DFT results

| compound | case | method | remark | result |
|---|---|---|---|---|
| dissociative attachment process e + GaFCl2 → Cl⁻ + GaFCl in the gas phase | - | CCSD(T)//ωB97X-D3(BJ) | not checked against measurements | thermodynamic threshold energy at 0 K 0.65 eV |
| alpha-Ga2O3 | C_Ga defect, charge +1, C relaxed off the site, no free-carrier scattering, 1e20 defects/cm³, averaged over directions | HSE06 (partly with r2SCAN force constants) + T-matrix and Boltzmann transport | the same calculation in r2SCAN missed its lab check on dopants that give free carriers | phonon thermal conductivity at room temperature with the defect's mass mismatch but unchanged force constants 14.3 W m-1 K-1 |
| splitting of chemisorbed TaF3 into adsorbed TaF2 and a fluorine adatom on Si-terminated TaSi2(10-12) | - | rev-vdW-DF2 | - | Ta-F bond length in the transition state (breaking bond) 3.58 Å; ν‡ (magnitude of the imaginary frequency, fixed slab) 75 cm-1; net atomic Bader charges summed over the adsorbate in the transition state -0.24 e; ΔZPE‡ (forward) -0.03 eV |
| Si-substituted Pbca Hf0.5Zr0.5O2 (antipolar orthorhombic), Si/(all cations) = 6.25% | clamped to the polar phase's (111) plane at -1% biaxial strain, in its own lowest orientation, one quasi-random Hf15Zr15Si2O64 cell | r2SCAN+rVV10 | - | CN_eff(Si) 4.7; mean interatomic distance from Si to its bonded neighbors 1.762 Å; CN_eff(Hf) 6.8; mean interatomic distance from Hf to its bonded neighbors 2.129 Å; CN_eff(Zr) 6.7; mean interatomic distance from Zr to its bonded neighbors 2.140 Å |
| PH3/Rh(111), clean surface | coverage 1.01 per nm², intact | RPBE | at best metastable, as a reacted form is lower in r2SCAN+rVV10 | shortest P_ads–Rh_surf bond distance 2.23 Å |
| anatase TiO2 co-doped with 1 Sb on Ti and 1 N on O sites per 8 formula units | lowest arrangement found, stress-free, space group Cm, the ideal anatase cell's axes a ≤ b, single domain at 0 K and fixed strain | DFT-LDA | the same calculation in r2SCAN+rVV10 missed its lab check | Tr(ε_static)/3 37.6; static dielectric tensor component εaa 43.9; zero-frequency dielectric constant for E ∥ b 44.0; static dielectric tensor component εcc 24.8 |
| (0001) surface of β-Si3N4 with OH and NH coverages of 6.0 and 6.0 nm⁻² | ordered monolayer of the silanetriol C11H26O4Si (O-H* + R-Si(OH)3 → O-Si(OH)2R* + H2O, R = 11-hydroxyundecyl), 4 molecules per nm², 2 per cell | rev-vdW-DF2 | this kind of calculation missed its lab check; such tilts were far too large; the silanes aren't cross-linked | average tail tilt angle from the surface normal 3 ° |
| transition state of the gas-phase ligand exchange NbI5 + SiH3N(CH3)2 → Nb(N(CH3)2)I4 + SiH3I | singlet path | ωB97X-D3(BJ) | - | length of the forming Si–I bond 2.57 Å; Mayer bond order of the developing silicon–iodine bond 0.80 |